DFT results

Task: estimate the HSE06 (partly with r²SCAN force constants) + T-matrix and Boltzmann transport result for a substitutional palladium impurity in diamond (carbon) (q = +1, 1 unpaired spin, defect density 1e20 cm⁻³, without phonon-carrier scattering) (remark: the same calculation in r2SCAN missed its lab check on dopants that give free carriers; leaves out scattering by the defect's spin or reorientation; rough, as its spin state depends on the k-points).
Answer: mean phonon-defect scattering rate from the force-constant change alone (4 THz) 3.5 ns⁻¹, mean phonon-defect scattering rate from the force-constant change alone (6 THz) 37 ns⁻¹, mean phonon-defect scattering rate from the force-constant change alone (8 THz) 420 ns⁻¹, mean phonon-defect scattering rate from the force-constant change alone (12 THz) 170 ns⁻¹, mean phonon-defect scattering rate from the force-constant change alone (16 THz) 130 ns⁻¹ and mean phonon-defect scattering rate from the force-constant change alone (24 THz) 110 ns⁻¹

Q: What does r²SCAN + T-matrix and Boltzmann transport give for a lithium interstitial defect in 3C-carborundum (charge +1, defect conc. 1E20 cm-3, w/o free-carrier scattering) (remark: this method missed its lab check on dopants that give free carriers; the defect's scattering is probably a little low)?
A: The mean phonon-defect scattering rate from the force-constant change alone (2 THz) is 0.034 ns⁻¹, the mean phonon-defect scattering rate from the force-constant change alone (3 THz) is 0.19 ns⁻¹, the mean phonon-defect scattering rate from the force-constant change alone (4 THz) is 0.66 ns⁻¹, the mean phonon-defect scattering rate from the force-constant change alone (6 THz) is 3.6 ns⁻¹, the mean phonon-defect scattering rate from the force-constant change alone (8 THz) is 17 ns⁻¹ and the mean phonon-defect scattering rate from the force-constant change alone (12 THz) is 62 ns⁻¹.

Q: What does HSE06 (partly with r²SCAN force constants) + T-matrix and Boltzmann transport give for Si on In's site in bixbyite In2O3 in Ia-3 (S6-symmetric In site, charge +1, no free-carrier scattering, 1e20 defects/cm³) (remark: the same calculation in r2SCAN missed its lab check on dopants that give free carriers; the defect's scattering is probably a little low)?
A: The mean phonon-defect scattering rate from the force-constant change alone (0.5 THz) is 0.0058 ns⁻¹, the mean phonon-defect scattering rate from the force-constant change alone (1 THz) is 0.096 ns⁻¹, the mean phonon-defect scattering rate from the force-constant change alone (1.5 THz) is 0.59 ns⁻¹, the mean phonon-defect scattering rate from the force-constant change alone (2 THz) is 2.4 ns⁻¹, the mean phonon-defect scattering rate from the force-constant change alone (3 THz) is 25 ns⁻¹ and the mean phonon-defect scattering rate from the force-constant change alone (4 THz) is 53 ns⁻¹.

Q: What does PBEsol (partly with r²SCAN force constants) + T-matrix and Boltzmann transport give for As on Ge's site in diamond-cubic Ge in Fd-3m (charge +1, no free-carrier scattering, 1e20 defects/cm³) (remark: the same calculation in r2SCAN missed its lab check on dopants that give free carriers; the host's gap nearly or wholly closes in this functional)?
A: The mean phonon-defect scattering rate from the force-constant change alone (0.5 THz) is 0.00085 ns⁻¹, the mean phonon-defect scattering rate from the force-constant change alone (1 THz) is 0.020 ns⁻¹, the mean phonon-defect scattering rate from the force-constant change alone (1.5 THz) is 0.23 ns⁻¹, the mean phonon-defect scattering rate from the force-constant change alone (2 THz) is 4.3 ns⁻¹, the mean phonon-defect scattering rate from the force-constant change alone (3 THz) is 2.5 ns⁻¹ and the mean phonon-defect scattering rate from the force-constant change alone (4 THz) is 0.87 ns⁻¹.